DFT results

hybrid DFT (HSE06) gives substitutional platinum (Pt_Si) in elemental silicon-I (charge -1, spin 1/2, about C1 symmetry, nucleus: Si with 1 Pt at 2.31 Å and 3 Si at 2.31 to 2.41 Å, 2.31 Å from the atom with the most spin) (remark: not the lowest state that a search found; the ground state is unsure; rough, as it's sensitive to the k-mesh; the isotropic part lacks core polarization) a principal ²⁹Si hyperfine value (smallest in size) of 30.4 MHz, a principal ²⁹Si hyperfine value (middle in size) of 30.6 MHz and a principal ²⁹Si hyperfine value (largest in size) of 37.1 MHz. ωB97M-V/SMD//B3LYP-D4 with no outer waters predicts that aqueous [MoOF4(H2O)] (distorted octahedral, singlet) has a HOMO energy of -12.691 eV, a LUMO energy (may be a diffuse state) of -2.172 eV, a continuum solvation energy of -49.1 kJ/mol and a dipole moment of 4.85 D. RPBE//rev-vdW-DF2 predicts that the reaction Ru(Me-amd)* + O* → Ru* + CH3NC(CH3)(O)NCH3* on Ru(10-11) (Me-amd: N,N'-dimethylacetamidinate) has an activation barrier from the separately adsorbed reactants of 2.30 eV. harmonic transition-state theory on rev-vdW-DF2 gives the dissociation of adsorbed Mo(NH)I into adsorbed MoNI and H on Mo/N-terminated β-Mo2N(001) (remark: this method missed its lab check on barriers; the program warned about an electronic state) a log10 of the forward rate constant in s⁻¹ (200 °C) of 3.2, a log10 of the forward rate constant in s⁻¹ (300 °C) of 4.9, a log10 of the forward rate constant in s⁻¹ (400 °C) of 6.1 and a log10 of the backward rate constant in s⁻¹ (300 °C, per site at unit coverages) of 3.3. rev-vdW-DF2 predicts that the C(CH3)CH2CH2CH2CH2CH ring adsorbed on Mo(110) has a shortest bond from adsorbate H to surface Mo of 1.94 Å, a shortest bond from adsorbate C to surface Mo of 2.21 Å, a longest C-C bond length within the adsorbate of 1.54 Å and a longest C-H bond length within the adsorbate of 1.19 Å. DFT (r2SCAN) gives an O atom (bonded to 2 Ga and 2 Zn; 3.09 Å from the defect) at an O vacancy holding one H (charge -1; as H on metal; the missing O was bonded to 2 In and 2 Zn; nearest metals Zn at 1.7 Å, Zn at 1.9 Å, In at 2.7 Å, In at 2.7 Å and Ga at 3.2 Å) in a-InGaZnO4 (cooling rate 270 K/ps) (remark: such values missed their lab check; a learned potential made the glass; metals trap two of the electrons, and in HSE06 such forms are almost never as stable as charge +1; includes a lasting rearrangement of the glass) a quadrupole coupling C_Q of ¹⁷O of -2.54 MHz and a field-gradient asymmetry η of 0.53. scalar-relativistic CCSD(T) gives an isolated system of one neutral oxygen atom and one neutral antimony atom (lowest-energy electronic solution found, vs. two non-interacting atoms) (remark: not checked against measurements) an interaction energy (1.1 Å apart) of 40.04 eV, an interaction energy (1.2 Å apart) of 21.73 eV, an interaction energy (1.3 Å apart) of 10.33 eV, an interaction energy (1.4 Å apart) of 3.452 eV, an interaction energy (1.5 Å apart) of -0.526 eV and an interaction energy (1.6 Å apart) of -2.679 eV. PBEsol ΔSCF on HSE06 geometries predicts that a Si atom (bonded to 4 Si at 2.31 to 2.47 Å; 0.0 Å from the defect's centre; 0.5 Å into the Si from the Si/SiO2 interface at the channel's upper face) at a Si dangling bond (backed by three Si) (charge -1; 0.5 Å into the Si from the Si/SiO2 interface at the channel's upper face) in a stack of HfO2/nitrided SiO2 on Si(001) (remark: atoms' shifts narrowly missed their lab check; one small model of the interface; the frozen core made Si's shifts 12% too large in test molecules) has a core-level Si 2p binding-energy shift (relative to the same atom without the defect) of -0.50 eV, an initial-state part of the Si 2p shift (relative to the same atom without the defect) of -0.34 eV and a final-state (screening) part of the Si 2p shift (relative to the same atom without the defect) of -0.16 eV. LAK on r²SCAN geometries predicts that an O atom (bonded to 3 Ga; 2.84 Å from the defect) at interstitial H (charge +1; as a hydroxyl; nearest metals Ga at 2.4 Å, Ga at 2.5 Å, Ga at 2.5 Å, Ga at 2.7 Å and Ga at 2.8 Å) in amorphous Ga2O3 (remark: such values missed their lab check; a learned potential made the glass) has a quadrupole coupling C_Q of ¹⁷O of 5.61 MHz. scalar-relativistic r²SCAN gives an isolated system of one neutral gold atom and one neutral thallium atom (lowest-energy state found, separate α and β spatial orbitals) (remark: spin-contaminated, so the true ground state's may differ) a net number of unpaired spins (0.5 Å apart) of 0.00. ωB97M-V//ωB97X-D3(BJ) predicts that gaseous GeH2(NEtMe) (name: (ethylmethylamido)dihydridogermanium) (remark: not checked against measurements) has an adiabatic electron affinity of 1.56 eV. r²SCAN+rVV10 gives the reaction C5H7O2* + H2 → Hacac + H* at a full inhibitor layer of acetylacetone (enol) (bound by Hacac + OH* → C5H7O2* + H2O; 3.3 per nm²) on OH-terminated amorphous HfO2 (6.7 OH nm⁻²) (slab cell with a surface area of 1.19 nm²) (remark: one patch of a glass that a learned potential made) a length of the new H-Hf bond in the product of 2.34 Å. PBEsol on HSE06 geometries gives the copper-carbon pair (Cu_i–C_O) in quartz (silicon dioxide) (space group P3_221) (charge +1, spin 1, about C1 symmetry, nucleus: Si with 3 O at 1.60 to 1.68 Å and 1 C at 1.79 Å, 1.79 Å from the atom with the most spin) (remark: the ground state is unsure; the isotropic part lacks core polarization) an isotropic ²⁹Si hyperfine coupling a of 18.2 MHz and an axial ²⁹Si hyperfine coupling b (A∥ = a + 2b) of -0.96 MHz. r²SCAN+rVV10 gives the reaction Hf(OtBu)4 → Hf(OtBu)3* + OtBu* (Hf(OtBu)4 = tetrakis(tert-butoxo)hafnium) on bare Cu(111) slab (slab cell with a surface area of 1.48 nm²) (remark: crowded by its periodic images) a Hf-O distance at the transition state (a bond that the reaction breaks) of 3.09 Å, a lower bound on the transition state's imaginary frequency of 57 cm-1 and a zero-point correction to the transition-state energy (relative to the separated reactants) of -0.06 eV. ωB97M-V//ωB97X-D3(BJ) predicts that gaseous ZrCp(NH2) (name: amido(cyclopentadienyl)zirconium) has a ground-state spin multiplicity of 3. r²SCAN+rVV10 gives substitutional Sc on the Mo site in freestanding 2H-MoTe2 monolayer (remark: such values missed their lab check) a transition level above valence band (0/-1) of 0.59 eV, a transition level below conduction band (0/-1) of 0.59 eV, a transition level relative to the vacuum level (0/-1) of -4.49 eV, a transition level above valence band (-1/-2) of 1.25 eV, a transition level below conduction band (-1/-2) of -0.08 eV and a transition level relative to the vacuum level (-1/-2) of -3.82 eV.